Q: What does detailed balance with unit sticking on r2SCAN+rVV10//rev-vdW-DF2 give for cyclo[C(CH2CH3)(SiH3)CHCHCHCH] adsorbed on Co/Si-terminated CoSi2(110) (remark: the same calculation in rev-vdW-DF2 missed its lab check on binding energies)?
A: The log10 of the desorption rate constant in s⁻¹ (200 °C) is -1.8, the log10 of the desorption rate constant in s⁻¹ (300 °C) is 1.8 and the log10 of the desorption rate constant in s⁻¹ (400 °C) is 4.3.

Task: estimate the r2SCAN+rVV10 result for the reaction Si-H + H2 → Si-H + H2 of one molecule with one Si-H bond in non-crystalline SiCN hydrogenated to 39 at.% H (cell formula Si₃₆N₂₂C₂₈H₅₄) (at one 1.49 Å bond picked for a low transition state, with the attacked Si bonded to 1 H, 2 N and 1 C, and the leaving H to 1 Si, in the product) (remark: the glass is a bond-switching model).
Answer: distance from the attacked Si to the molecule's attacking H 1.49 Å

Q: What does DLPNO-CCSD(T)/CBS//B3LYP-D4 plus ωB97M-V/SMD solvation give for the aqueous reaction Br2 + Te(GeH3)(GeH2OH) → TeBr(GeH3) + GeH2Br(OH) (undissociated molecules at 1 mol/L in pure water, no explicit solvent) (remark: checked against only a few measurements)?
A: The Gibbs energy of reaction at 25 °C is -145.9 kJ/mol.

Task: estimate the LAK on r2SCAN geometries result for a Ga atom (bonded to 4 O; 3.27 Å from the defect) at an O vacancy (charge 0; the missing O was bonded to 1 In, 1 Ga and 1 Zn; nearest metals Zn at 1.7 Å, In at 1.7 Å, Ga at 2.8 Å, In at 3.1 Å and Ga at 3.3 Å) in low-density amorphous InGaZnO₄ (5.24 g/cm³) (remark: such values missed their lab check; a learned potential made the glass).
Answer: quadrupole coupling C_Q of ⁷¹Ga 18.7 MHz

Q: What does PBE0-D3(BJ)//ωB97X-D3(BJ) give for the gas-phase dissociative electron attachment e⁻ + MoO2Cl(OtBu) → MoO2Cl⁻ + OtBu (remark: not checked against measurements; a ground state's spin is unsure)?
A: The thermochemical threshold energy at 0 K is 1.80 eV.

Q: What does ωB97M-V//ωB97X-D3(BJ) give for the gas-phase ion-pair process e⁻ + Co(CO)(NO)(OH₂) → Co(CO)(OH₂)⁺ + NO⁻ + e⁻ (remark: not checked against measurements; unsure, as CCSD(T) disagrees; spin-contaminated)?
A: The thermochemical threshold energy at 0 K is 7.34 eV.

Task: estimate the ωB97M(2) with measured sublimation enthalpies result for the reaction Mo(CH2CHCH2)Cp(CO)2(g) + 8 HCOOH(g) → Mo(s) + 18 CO(g) + 13 H2(g) (remark: the same calculation in ωB97M-V missed its lab check).
Answer: reaction enthalpy at 298 K 12.78 eV

Q: What does r2SCAN+rVV10//rev-vdW-DF2 give for SiOH(a) → OH(a) + Si(a) on the Ru(101̄5) facet (remark: the same calculation in rev-vdW-DF2 missed its lab check)?
A: The activation barrier from the adsorbed reactant is 1.09 eV.

Task: estimate the r2SCAN+rVV10 result for one Pd atom on a substrate-free 1T-PtS₂ single layer with an isolated S vacancy in the upper atomic plane of S (as adsorbed, incident from above).
Answer: Bader charge of Pd 0.14 e, Hirshfeld moment of Pd 0.00 μB, net spin moment 0 μB and shortest Pd-Pt distance 2.55 Å

Task: estimate the RPBE//r2SCAN+rVV10 result for the reaction nPrCOOH → C4H7O2* + H* (by C-H scission; nPrCOOH = butanoic acid) on clean W(110) surface (1.13 nm² supercell) (remark: r2SCAN+rVV10 missed its lab check on barriers; the adsorbed molecule has a nearly broken bond).
Answer: activation barrier (from the adsorbed state) 0.55 eV

Task: estimate the RPBE on rescaled r2SCAN geometries result for oxygen trapped by the aluminum vacancy in hexagonal Ti₂AlC (P6₃/mmc, #194) (O coordinated by 3 Ti) (remark: not checked against measurements).
Answer: binding energy of interstitial O to the vacancy (positive if they attract, without zero-point energy) 0.58 eV and binding energy of interstitial O to the vacancy (positive if they attract, with zero-point energy from r2SCAN) 0.58 eV

Q: What does rev-vdW-DF2 give for Rh(acac)(cod) adsorbed on Rh(111) precovered with 5.7 NH per nm² (1.57 nm² cell, acac: acetylacetonate, cod: 1,5-cyclooctadiene) (remark: this method missed its lab check on clean surfaces; it binds differently on the clean surface)?
A: The change in adsorption energy from the clean surface (positive if weaker) is 1.39 eV.

Task: estimate the r2SCAN result for cubic Ir (Fm3̄m, #225) (under (110)[001] shear, all other stress components relaxed) (remark: past the first instability in r2SCAN).
Answer: volume change (at 14% shear strain) 2.1 %, volume change (at 17.5% shear strain) 3.3 %, volume change (at 21% shear strain) 4.7 %, volume change (at 24.5% shear strain) 6.2 %, volume change (at 26.2% shear strain) 7.0 % and volume change (at 28% shear strain) 7.8 %

Q: What does r2SCAN+rVV10 give for CO on β-Si₃N₄(0001) with surface coverages of 6.0 NH₂/nm² and 6.0 NH/nm² (molecularly adsorbed at 0.67 per nm²) (remark: at best metastable, as a reacted form is lower in r2SCAN+rVV10)?
A: The shortest nonbonded distance from adsorbate C to surface N is 3.14 Å and the largest change in C-O bond length on adsorption is 0.002 Å.

Task: estimate the r2SCAN result for O vacancy with added H near the amorphous HfO₂/amorphous In₂O₃ interface (1.0 Å into the a-HfO₂ from interface 1) (remark: one site in one model; a lower structure may be missing; the passivant doesn't stay bonded at the defect; a nearby site is lower; a lower state of another sort isn't counted; its depth differs with its charge; not checked against measurements).
Answer: passivation reaction energy (negative if exothermic) exchanging atoms with H2 molecules (Fermi level at mid-gap of amorphous In2O3) -1.65 eV

Task: estimate the PBEsol on HSE06 geometries result for a vacancy on the Zn sublattice (V_Zn) in wurtzite ZnO (P6₃mc, #186) (charge state -1, total spin 1/2, point group approx. Cs).
Answer: net spin on all the O atoms 0.86 electrons and net spin on all the Zn atoms 0.14 electrons

Task: estimate the HSE06 (relaxed in HSE06) result for interstitial F in amorphous Ga-Zn oxide (Ga:Zn = 1:5) (at a site where it rests at charge -1 as a fluoride ion, with F bonded to Zn at 2.00 Å, Zn at 2.14 Å, Zn at 2.37 Å, Fermi level at the conduction band minimum, against ½F2) (remark: a learned potential made the glass; not checked against measurements; one site in one model).
Answer: formation energy (charge -1) -3.18 eV

Task: estimate the transition-state theory on rev-vdW-DF2//r2SCAN+rVV10 result for the reaction O-H* + SiMe3(NMe2) → O-SiMe3* + HNMe2 (SiMe3(NMe2) = (dimethylamino)trimethylsilane) on SiO₂(101) (α-cristobalite, 4.9 single SiOH/nm²) (A = 1.63 nm², P = 10 Pa) (remark: this method missed its lab check on sticking probabilities).
Answer: log10 of the net rate per site in s⁻¹, ignoring competing reactions (150 °C) -0.2, log10 of the net rate per site in s⁻¹, ignoring competing reactions (250 °C) -0.6, log10 of the net rate per site in s⁻¹, ignoring competing reactions (350 °C) -0.9 and log10 of the net rate per site in s⁻¹, ignoring competing reactions (450 °C) -1.1

Q: What does r2SCAN give for an O atom (bonded to 2 Ga and 1 Zn at 1.81 to 2.07 Å) (the higher in coupling of 2 such) in amorphous In-Ga-Zn oxide (In:Ga:Zn = 1:3:2) (defect-free, quenched sample 7) (remark: such values missed their lab check; a learned potential made the glass)?
A: The quadrupole coupling C_Q of ¹⁷O is 5.31 MHz and the field-gradient asymmetry η is 0.68.

Task: estimate the r2SCAN-D4//ωB97X-D3(BJ) result for gaseous W(NH2)2 (name: diamidotungsten) (remark: not checked against measurements; a ground state's spin is unsure).
Answer: vertical ionization energy 7.34 eV, adiabatic ionization energy 6.38 eV, vertical electron affinity 0.43 eV and adiabatic electron affinity 0.46 eV

Task: estimate the r2SCAN result for a free-standing (111) slab, 0.5 nm thick, of orthorhombic TiSi₂ (Fddd, #70) (a < b < c, 8 atomic layers thick, both surfaces Si-terminated, cut 0.28 Å above the next Si plane) (remark: not checked against measurements; partly reconstructed from the ideal cut).
Answer: excess energy over the bulk crystal (0 K, surplus atoms referred to diamond Si) 0.622 eV/atom and excess energy per nominal surface area (0 K, surplus atoms referred to diamond Si) 1.77 J/m²

Q: What does r2SCAN+rVV10 with HSE06 band edges give for a Hf atom occupying a Mo lattice site (Hf_Mo) in 2H-MoTe₂ (under the most favourable growth conditions for the dopant, Δμ_Hf = -2.87 eV and Δμ_Mo = -0.85 eV relative to the elemental phases) (remark: not checked against measurements)?
A: The formation energy with Fermi level at valence band top (charge 0) is 1.22 eV, the formation energy with Fermi level at valence band top (charge -1) is 1.63 eV, the formation energy with Fermi level at valence band top (charge -2) is 2.33 eV and the formation energy with Fermi level in mid gap is 1.04 eV.

Q: What does rev-vdW-DF2//r2SCAN+rVV10 give for the reaction O(surface) + 2 HBr(g) → 2 Br(surface) + H2O(g) on Br-substituted m-HfO₂(1̄11), initially bare, with 0.8 O per nm² removed and 2 Br added for each (1.31 nm² surface cell) (remark: not checked against measurements)?
A: The mean reaction energy (from zero up to this coverage) is -2.11 eV.

Task: estimate the r2SCAN result for an O atom (bonded to 1 In, 1 Ga and 1 Zn; 3.28 Å from the defect) at interstitial H (charge -1; as H on metal; nearest metals In at 1.7 Å, In at 2.0 Å, Ga at 2.6 Å, Ga at 2.7 Å and Ga at 3.5 Å) in amorphous phase of In-Ga-Zn-O with 3:2:1 cation stoichiometry (remark: such values missed their lab check; a learned potential made the glass; usually not the lowest form at this charge).
Answer: quadrupole coupling C_Q of ¹⁷O 4.13 MHz and field-gradient asymmetry η 0.73

Task: estimate the PBEsol + Boltzmann transport with electron-phonon scattering result for L12 VIr₃ (remark: the same calculation in r2SCAN missed its lab check).
Answer: phonon-limited resistivity at 295 K 11.1 μΩ cm and electron mean free path at 295 K, as ρλ over the phonon-limited resistivity 9.24 nm

Q: What does r2SCAN give for a freestanding NW (wire axis ∥ [100], D = 0.65 nm) of cubic Nb (Im3̄m, #229) (6-atom repeat unit, axial transport at 300 K) (remark: not checked against measurements; magnetic here, unlike the bulk, perhaps spuriously; functionals differ widely on its moments; its moments gain little, and may vanish with more k-points)?
A: The ballistic conductance is 6.17 G₀, the ballistic conductance per cross-sectional area is 1.44 ×10¹⁵ S/m², the ratio to the bulk's ballistic conductance per area is 0.757, the ratio to the bulk's conductivity (at the same constant relaxation time) is 0.890 and the share of the ballistic conductance in the better-conducting spin channel is 50 %.

Task: estimate the r2SCAN+rVV10 + transition-state theory with a kT/h prefactor result for a near-interface Si dangling bond with two C and one N back-bonds at nitrided SiO₂ on 4H-SiC(112̄0) (0.6 Å into the 4H-SiC from interface 1, total charge 0, reaction: Si-H + HCl → Si-Cl + H2) (remark: one path at one site in one model; not checked against measurements).
Answer: log10 of the zero-point-corrected forward rate per second (at 125 °C) 6.4, log10 of the zero-point-corrected forward rate per second (at 400 °C) 9.3, log10 of the zero-point-corrected reverse rate per second (at 125 °C) -7.3 and log10 of the zero-point-corrected reverse rate per second (at 400 °C) 1.2

Task: estimate the ωB97M-V//ωB97X-D3(BJ) result for the gas-phase dissociative ionization e⁻ + Y(MeCp)3 → Y(MeCp)2⁺ + MeCp + 2 e⁻ (remark: not checked against measurements).
Answer: thermochemical threshold energy at 0 K 8.65 eV

Q: What does B3LYP-D4/C-PCM with no outer waters give for aqueous [Fe(C2H2N3)(H2O)5]⁺ (octahedral, quintet, ligand bound by 1 ring N; ligand, in any protonation state: 1,2,4-triazole)?
A: The bond length from Fe to the ligand's ring N is 2.089 Å, the shortest bond length from Fe to water is 2.169 Å and the longest bond length from Fe to water is 2.224 Å.

Q: What does transition-state theory on RPBE//r2SCAN+rVV10 give for the etch step H2O2(g) → H2O (near the surface, with no covalent bond to it) + O (on the site's own Ge and its neighbour Si), with the surface's Ge-Si (the named bond) parted (the first reaction of H2O2 near the Ge-Si dimer bond of (*Si)2(*SiH)GeH; Ge in place of the reacting Si atom) on silicon (100)-(2×1) with a single hydrogen on each dimer atom (1.18 nm² surface cell) (remark: r2SCAN+rVV10 missed its lab check on barriers; another bond may react more easily)?
A: The log10 of the rate of crossing the barrier in s⁻¹ (from the gas at 1 Torr, per free site, 25 °C) is -11.6, the log10 of the rate of crossing the barrier in s⁻¹ (from the gas at 1 Torr, per free site, 250 °C) is -5.6 and the log10 of the rate of crossing the barrier in s⁻¹ (from the gas at 1 Torr, per free site, 600 °C) is -2.1.

Q: What does ωB97M-V//ωB97X-D3(BJ) give for the gas-phase dissociative ionization e⁻ + B(SiMe3)Cl2 → BCl2 + SiMe3⁺ + 2 e⁻ (remark: not checked against measurements)?
A: The thermochemical threshold energy at 0 K is 10.00 eV.

Task: estimate the binary-encounter-Bethe (BEB) theory on Hartree-Fock orbitals with an ωB97M-V threshold result for gaseous SiCl3(O2CH) (name: trichloro(formato)silane) (remark: not checked against measurements).
Answer: peak total electron-impact ionization cross section 14.9 Å² and electron energy at the peak of the ionization cross section 81 eV